Compound & Space group & System & Theory & Remark & Result \\
\hline
MgO & Fm-3m & Cd on Mg's site, charge +1, spin 1/2, about D2h symmetry, nucleus: O with 5 Mg at 2.09 to 2.15 Å and 1 Cd at 2.17 Å, 3.04 Å from the atom with the most spin, mean of 2 alike & r²SCAN on HSE06 geometries & - & ¹⁷O nuclear quadrupole coupling e²Qq/h -3.80 MHz; Voronoi spin population of the atom 0.139 electrons \\
monoclinic HfO2 & P21/c & N–Y complex (N_O–Y_Hf), charge -1, spin 1/2, on the O site with 4 Hf at a mean 2.20 Å, about C1 symmetry, nucleus: O with 3 Hf at 2.13 to 2.19 Å and 1 Y at 2.24 Å, 2.73 Å from the atom with the most spin & r²SCAN on HSE06 geometries & this charge is never the stable one & ¹⁷O nuclear quadrupole coupling e²Qq/h 1.46 MHz; Voronoi spin population of the atom 0.023 electrons \\
alpha-Al2O3 & - & C–Y complex (C_O–Y_Al), charge +3, spin 1/2, about C1 symmetry, nucleus: O with 4 Al at 1.84 to 2.00 Å, 2.57 Å from the atom with the most spin & r²SCAN on HSE06 geometries & - & ¹⁷O nuclear quadrupole coupling e²Qq/h 2.73 MHz; Voronoi spin population of the atom 0.032 electrons \\
baddeleyite (ZrO2) & - & F–N complex (F_O–N_O), charge -1, spin 1/2, on the O site with 4 Zr at a mean 2.21 Å and the O site with 3 Zr at a mean 2.09 Å, about C1 symmetry, nucleus: O with 4 Zr at 2.14 to 2.30 Å, 2.14 Å from the atom with the most spin & r²SCAN on HSE06 geometries & - & ¹⁷O nuclear quadrupole coupling e²Qq/h 0.29 MHz; Voronoi spin population of the atom 0.070 electrons \\
HfSiO4 & I41/amd & N on O's site next to P on Si's site, charge +1, spin 1/2, about Cs symmetry, nucleus: O with 1 Si at 1.63 Å and 2 Hf at 2.11 to 2.31 Å, 2.8 Å from the atom with the most spin, mean of 2 alike & r²SCAN on HSE06 geometries & the sign means little, as η is near 1 & ¹⁷O nuclear quadrupole coupling e²Qq/h -2.59 MHz \\
β-Ga2O3 & - & Ca–N complex (Ca_Ga–N_O), charge +3, spin 1/2, on the O site with 3 Ga at a mean 1.91 Å and the Ga site with 6 O at a mean 2.00 Å, about C1 symmetry, nucleus: O with 1 N at 1.36 Å and 2 Ga at 2.02 to 2.15 Å, 1.36 Å from the atom with the most spin & HSE06 hybrid DFT & the sign means little, as η is near 1 & ¹⁷O nuclear quadrupole coupling e²Qq/h -12.1 MHz; asymmetry parameter of the electric-field-gradient (EFG) tensor 0.91 \\
ordered Hf0.5Zr0.5O2 & Pc & Al–H complex (Al_Hf–H_i), polar orthorhombic phase, Hf and Zr in alternate (001) planes, charge -1, spin 1/2, about C1 symmetry, nucleus: O with 2 Hf at 2.13 to 2.26 Å and 2 Zr at 2.15 to 2.21 Å, 2.21 Å from the atom with the most spin & r²SCAN on HSE06 geometries & this charge is never the stable one; the sign means little, as η is near 1 & ¹⁷O nuclear quadrupole coupling e²Qq/h 1.03 MHz \\
zircon-type ZrSiO4 & - & F–La complex (F_O–La_Zr), charge +1, spin 1/2, about C1 symmetry, nucleus: O with 1 Si at 1.66 Å and 2 Zr at 2.21 to 2.30 Å, 2.26 Å from the atom with the most spin & r²SCAN on HSE06 geometries & the defect's images may have set the spin's place; the sign means little, as η is near 1 & ¹⁷O nuclear quadrupole coupling e²Qq/h 3.89 MHz \\
hexagonal La2O3 & - & Ge substituting for La (Ge_La), charge 0, spin 1/2, about C3v symmetry, nucleus: O with 1 Ge at 1.93 Å and 3 La at 2.51 to 2.56 Å, 1.93 Å from the atom with the most spin, mean of 3 alike & r²SCAN on HSE06 geometries & this charge is never the stable one & ¹⁷O nuclear quadrupole coupling e²Qq/h -4.57 MHz; Voronoi spin population of the atom 0.137 electrons \\
cubic Y2O3 & Ia-3 & Hf–H complex (Hf_Y–H_i), charge -1, spin 1/2, on the Y site with 6 O at a mean 2.28 Å, about C1 symmetry, nucleus: O with 4 Y at 2.21 to 2.30 Å, 2.25 Å from the atom with the most spin & HSE06 hybrid DFT & the sign means little, as η is near 1 & ¹⁷O nuclear quadrupole coupling e²Qq/h -0.89 MHz; asymmetry parameter of the electric-field-gradient (EFG) tensor 0.97 \\